Crystal	Space group	Functional	Result
Cs3Pu2ZrS6	C2/m	r2SCAN+rVV10	sizes of spin moments (with spin-orbit coupling, Pu) 4.67 μB; sizes of spin moments (with spin-orbit coupling, Zr) 0.23 μB
monoclinic Tl2PdCr2S6	C2/m, No. 12	r2SCAN meta-GGA	sizes of spin moments (with spin-orbit coupling, Cr) 2.72 μB
orthorhombic Sr2PaSe4	Pbam, No. 55	r2SCAN+rVV10	sizes of spin moments (with spin-orbit coupling, Pa) 0.90 μB
monoclinic Hg3MoF6	C2/m, No. 12	r2SCAN+U+rVV10	sizes of spin moments (with spin-orbit coupling, Mo) 0.53 μB; net spin moment (with spin-orbit coupling) 1.11 μB per formula unit
trigonal SrHgNpBr6	P312, No. 149	r2SCAN+rVV10	sizes of spin moments (with spin-orbit coupling, Np) 2.88 μB; net spin moment (with spin-orbit coupling) 2.88 μB per formula unit
rhombohedral Sr4MnRe2O12	R-3m, No. 166	r2SCAN+U	sizes of spin moments (with spin-orbit coupling, Mn) 4.06 μB
tetragonal Ti4CrAu3	P4/mmm, No. 123	r2SCAN meta-GGA	sizes of spin moments (with spin-orbit coupling, Cr) 1.61 μB
tetragonal CePaSe4	P4/mmm, No. 123	r2SCAN+rVV10	sizes of spin moments (with spin-orbit coupling, Ce) 0.89 μB; sizes of spin moments (with spin-orbit coupling, Pa) 0.03 μB; net spin moment (with spin-orbit coupling) 0.87 μB per formula unit
monoclinic Li4BiMnO6	C2, No. 5	r2SCAN+U	sizes of spin moments (with spin-orbit coupling, Mn) 3.33 μB
Li3Mg2PuO6	C2/m	r2SCAN meta-GGA	sizes of spin moments (with spin-orbit coupling, Pu) 2.51 μB
Ni4Ir	I4/m	r2SCAN meta-GGA	sizes of spin moments (with spin-orbit coupling, Ni) 0.78 μB; sizes of spin moments (with spin-orbit coupling, Ir) 0.71 μB; net spin moment (with spin-orbit coupling) 3.57 μB per formula unit
triclinic Cu2Pt3O8	P-1, No. 2	r2SCAN meta-GGA	sizes of spin moments (with spin-orbit coupling, Cu) 0.54 μB
tetragonal HfRhPt6	P4/mmm, No. 123	r2SCAN meta-GGA	sizes of spin moments (with spin-orbit coupling, Rh) 0.83 μB; sizes of spin moments (with spin-orbit coupling, Pt) 0.13 μB; net spin moment (with spin-orbit coupling) 1.54 μB per formula unit
RbBa2OsO5	Immm	r2SCAN meta-GGA	sizes of spin moments (with spin-orbit coupling, Os) 1.20 μB
tetragonal Li4OsO5	I4/m, No. 87	r2SCAN meta-GGA	sizes of spin moments (with spin-orbit coupling, Os) 0.68 μB
Tl2Sr2NpO6	C2/m	r2SCAN meta-GGA	sizes of spin moments (with spin-orbit coupling, Np) 0.93 μB; net spin moment (with spin-orbit coupling) 0.94 μB per formula unit